Computed values

ADP (H6PNO4) (I-42d), Ge on the P site, 1 in every 4 substituted / HSE / total spin moment per cell: 1 μ_B
Hf5In3, (110) film, roughly 11 Å in thickness, corresponding to a {100} face of the cubic parent / GGA-PBEsol / WF: 4.02 eV
tetragonal Fr2NbSeBr5 (I4mm) / r²SCAN / a-axis lattice constant: 7.728 angstrom / c: 11.17 angstrom
monoclinic MnPtS2O8 (C2/m) / HSE (remark: doubtful) / effective mass of electrons: 3.28 mₑ
Cu6InSn (P-6m2), (11-20) surface, 10.9 Å film / GGA-PBEsol / WF: 4.35 eV
trigonal LiRhSe2 (P-3m1), neutral native Rh interstitial, supercell size: 36 atoms / HSE / calculated widest DOS gap near the Fermi level E_F: 0.378 eV / calculated occupied-unoccupied gap: 0.000 eV
monoclinic Ca2MgRuO6 (C2/m), neutral Mg antisite on the Ru site, supercell size: 40 atoms / PBEsol+DMFT / long-time d-shell moment in the paramagnet (maximum over sites): 0.550 μ_B / largest equal-time local magnetic moment of any d shell: 1.744 μ_B
hexagonal In3Ga4Ge2(10-10) (P-62m), t_film = 18.8 Å / optB88-vdW / WF: 4.01 eV
monoclinic ordered Sr2Si0.5Ge0.5F8 (C2/m) / HSE / formation energy per atom: -3.60 eV atom⁻¹
monoclinic ordered Ga0.5Al0.5P0.5Sb0.5 (Pm) / r²SCAN / a-axis lattice constant: 5.778 angstrom / cell length b: 4.103 angstrom / c: 8.237 angstrom
orthorhombic ordered CuGa0.5Al0.5O2 (Pmma), neutral Ga antisite on the Cu site (site 2 of 2), supercell size: 32 atoms / r²SCAN / mean outward NN displacement Δr around the defect: 0.097 angstrom / maximum change in position of a host atom: 0.099 angstrom
orthorhombic IrB2(100) (Pmmn), t_film = 6.3 Å / TM / WF: 5.09 eV
TaNb2 (Cmmm), (010) surface, 6.9 Å film / HSE (remark: doubtful: it includes the strain energy of another functional's geometry) / surface energy: 2.49 J/m^2
tetragonal Mg6AuZn (I4/mmm) / MACE-MPA-0 (machine-learned potential) / shear modulus (VRH average): 17.43 GPa / Hill-averaged Young's modulus: 46.12 GPa / elastic tensor component C11: 73.14 GPa / elastic tensor component C12: 17.92 GPa / elastic tensor component C13: 40.22 GPa / elastic tensor component C33: 48.46 GPa
monoclinic Mg3Au2Zn4 (C2/m), Hg on the Zn site (next to 2 Au, 6 Mg and 2 Zn), 1 in every 16 substituted / r²SCAN+SOC / N(E) within ~0.4 eV of E_F: 0.300 states/eV per atom
TaNb2MoAs4 (P1) / r²SCAN / atomic volume: 17.1 Å³ per atom
L10 VIr(101) (P4/mmm), t_film = 17.4 Å / MS-PBEl / N(E) within ~0.2 eV of E_F: 0.679 states/eV per atom
Ti5FeN6 (C2/m), (010) surface, 4.5 Å film / MACE-MPA-0 (machine-learned potential) (remark: not the ground state) / surface energy: 2.54 J/m^2
monoclinic ordered PdPtNi2Si0.5Ge1.5 (Pm) / N12 / N(E) within ~0.4 eV of E_F: 0.232 states/eV per atom
CuCoNiO4 (Imma), Cl substituting for O (next to 1 Co, 1 Cu and 2 Ni), 1 in 16 / LDA (remark: doubtful: it includes the strain energy of another functional's geometry) / substitution energy E_sub: 2.64 eV
Ti2MoAl3, (100) film, about 8 Å thick (on the ordered crystal's own axes) / r²SCAN / calculated E_g: 0.00 eV
tetragonal ordered Ga0.8Al0.2Sb(100) (I-4m2), t_film = 8.7 Å / HSE / average nearest-neighbor distance ⟨d_NN⟩: 2.647 angstrom / vertical distance between the film's topmost and bottommost nuclei: 7.133 angstrom / smallest interatomic separation: 2.631 angstrom
monoclinic ordered GeSb2S1.5Te2.5 (Cm), Cu on the Ge site (site 2 of 2), 1 in every 6 substituted / HSE (remark: doubtful: it includes the strain energy of another functional's geometry) / substitution energy E_sub: 0.37 eV
HfAu2Zn (Fm-3m) / r²SCAN / atomic volume: 17.5 Å³ per atom